Calculated properties

AK13 gives ZnHfO3 (R-3) a mean high-frequency relative permittivity of 4.074, a long-wavelength refractive index n∞ averaged over polarisation directions of 2.018 and a linear birefringence (e-ray index minus o-ray index) of -0.125.
PBEsol predicts that Ba4SnGeSeS7 (P1, no. 1) has a mean high-frequency relative permittivity of 5.456 and a long-wavelength refractive index n∞ averaged over polarisation directions of 2.336.
r²SCAN predicts that Ca6SSe5 (C2/m, no. 12) has a mean high-frequency relative permittivity of 5.002 and a long-wavelength refractive index n∞ averaged over polarisation directions of 2.236.
PBEsol predicts that CaSnSe2 (R-3m, no. 166) (remark: doubtful) has a mean high-frequency relative permittivity of 10.03 and a long-wavelength refractive index n∞ averaged over polarisation directions of 3.166.
Experimentally, In2O3 (Ia-3) has an electronic permittivity of 4.5 and a refractive index of 1.95 (at 1250 nm). PBEsol gives indium sesquioxide (C2/m, no. 12) (remark: doubtful) a mean high-frequency relative permittivity of 5.712 and a long-wavelength refractive index n∞ averaged over polarisation directions of 2.390.
r²SCAN gives Pb4Zn2S3Se3 (P3m1) a mean high-frequency relative permittivity of 6.944 and a long-wavelength refractive index n∞ averaged over polarisation directions of 2.635.
r²SCAN gives FrTlI2 (R-3m) a mean high-frequency relative permittivity of 3.597, a long-wavelength refractive index n∞ averaged over polarisation directions of 1.897 and a linear birefringence (e-ray index minus o-ray index) of -0.070.
PBEsol gives In2P2S2Te5Se (P1, no. 1) (ε = +1% along [010], all other strain components zero) (remark: doubtful) a mean high-frequency relative permittivity of 12.04 and a long-wavelength refractive index n∞ averaged over polarisation directions of 3.469.
r2SCAN+D3(BJ)-ATM gives Mg2Zn2STe3 (Cm, no. 8) a mean high-frequency relative permittivity of 5.938 and a long-wavelength refractive index n∞ averaged over polarisation directions of 2.437.
r²SCAN predicts that CsRbNaAlH6 (F-43m) has a mean high-frequency relative permittivity of 3.283, a long-wavelength refractive index n∞ averaged over polarisation directions of 1.812 and a linear birefringence (e-ray index minus o-ray index) of 0.000.
LDA predicts that CaSiP2 (I-42d) has a mean high-frequency relative permittivity of 10.09 and a long-wavelength refractive index n∞ averaged over polarisation directions of 3.177.
PBEsol predicts that KIBr2 (R-3m) has a mean high-frequency relative permittivity of 4.047, a long-wavelength refractive index n∞ averaged over polarisation directions of 2.012 and a linear birefringence (e-ray index minus o-ray index) of 0.676.
LDA predicts that CsCaSbBr6 (P312) has a mean high-frequency relative permittivity of 3.607, a long-wavelength refractive index n∞ averaged over polarisation directions of 1.899 and a linear birefringence (e-ray index minus o-ray index) of -0.121.
PBEsol predicts that Mg2CdZnSe2S2 (Amm2, no. 38) has a mean high-frequency relative permittivity of 5.537 and a long-wavelength refractive index n∞ averaged over polarisation directions of 2.353.
PBEsol predicts that Sr2AlNbO6 (P4/mmm) (remark: doubtful) has a mean high-frequency relative permittivity of 4.983 and a long-wavelength refractive index n∞ averaged over polarisation directions of 2.232.
SG4 predicts that FrGaO2 (I-42d) (-3.6% biaxial strain in the (001) plane, other dimensions held) has a mean high-frequency relative permittivity of 3.892, a long-wavelength refractive index n∞ averaged over polarisation directions of 1.973 and a linear birefringence (e-ray index minus o-ray index) of -0.012.
LDA gives BaSnWO6 (P312, no. 149) a mean high-frequency relative permittivity of 4.097, a long-wavelength refractive index n∞ averaged over polarisation directions of 2.024 and a linear birefringence (e-ray index minus o-ray index) of -0.271.
r²SCAN predicts that lanthanum fluoride selenide (P-6m2, no. 187) has a mean high-frequency relative permittivity of 5.805 and a long-wavelength refractive index n∞ averaged over polarisation directions of 2.409.
LDA predicts that SrSnTeO6 (P312, no. 149) has a mean high-frequency relative permittivity of 3.409, a long-wavelength refractive index n∞ averaged over polarisation directions of 1.846 and a linear birefringence (e-ray index minus o-ray index) of -0.163.
AK13 gives ZnGa2STe2Se (P1, no. 1) ((100) biaxial strain, ε = +1.6%) a mean high-frequency relative permittivity of 6.548 and a long-wavelength refractive index n∞ averaged over polarisation directions of 2.559.
As measured, ZnSiN2 (Pna21) has a refractive index of 2.205 (film, at 676.4 nm, along c, TE max guided mode, assumed to be n_z). PBEsol gives zinc silicon nitride (R3m, no. 160) (remark: doubtful) a mean high-frequency relative permittivity of 6.144, a lattice thermal conductivity at 300 K, averaged over x, y and z of 54.95 W/m-K, a κL perpendicular to c at 300 K of 61.51 W/m-K, a c-axis lattice thermal conductivity at 300 K of 41.82 W/m-K, a direction-averaged lattice contribution to the thermal conductivity at 300 K with every element isotopically pure of 63.12 W/m-K and a long-wavelength refractive index n∞ averaged over polarisation directions of 2.479.
r²SCAN predicts that Ca2ThTeS3 (Amm2, no. 38) has a mean high-frequency relative permittivity of 5.340 and a long-wavelength refractive index n∞ averaged over polarisation directions of 2.311.
PBEsol gives Y4Sc2WO12 (P1, no. 1) a mean high-frequency relative permittivity of 4.791 and a long-wavelength refractive index n∞ averaged over polarisation directions of 2.189.
r²SCAN predicts that CaAuO2 (C2/m) has a mean high-frequency relative permittivity of 6.916 and a long-wavelength refractive index n∞ averaged over polarisation directions of 2.630.
PBEsol predicts that Ba2BO3Br (P321, no. 150) has a mean high-frequency relative permittivity of 3.029, a long-wavelength refractive index n∞ averaged over polarisation directions of 1.740 and a linear birefringence (e-ray index minus o-ray index) of -0.026.
EV93 gives RbBa2O6At (R-3) a mean high-frequency relative permittivity of 3.527, a long-wavelength refractive index n∞ averaged over polarisation directions of 1.878 and a linear birefringence (e-ray index minus o-ray index) of -0.002.
r²SCAN gives Cs2TlInO4 (P2/m, no. 10) a mean high-frequency relative permittivity of 4.651 and a long-wavelength refractive index n∞ averaged over polarisation directions of 2.157.
PBEsol gives In2GaAlP4 (Cm) (-3.6% biaxial strain in the (100) plane) (remark: doubtful) a mean high-frequency relative permittivity of 10.14 and a long-wavelength refractive index n∞ averaged over polarisation directions of 3.184.
r²SCAN predicts that Cu2ZnZrSe4 (I-42m, no. 121) (remark: doubtful) has a mean high-frequency relative permittivity of 8.949 and a long-wavelength refractive index n∞ averaged over polarisation directions of 2.991.
PBEsol gives InHOSe (P21/m, no. 11) (remark: doubtful) a mean high-frequency relative permittivity of 5.865 and a long-wavelength refractive index n∞ averaged over polarisation directions of 2.422.
r²SCAN gives Cd5In2S8 (I-4m2, no. 119) a mean high-frequency relative permittivity of 5.425 and a long-wavelength refractive index n∞ averaged over polarisation directions of 2.329.
r2SCAN+D3(BJ) gives Mg2Cd4S3Se3 (P3m1, no. 156) a mean high-frequency relative permittivity of 5.173 and a long-wavelength refractive index n∞ averaged over polarisation directions of 2.275.